1. Zn_1 on Rh(110): PBEsol distance to the closest Rh atom at the energetically most favorable site 2.51 Å, adatom z coordinate at its ground-state site, with the clean surface's topmost atom at z = 0 1.22 Å, Bader charge at the most stable site 0.29 e, adatom local spin magnetic moment, magnitude, by Hirshfeld analysis at the energetically most favorable site 0.00 μB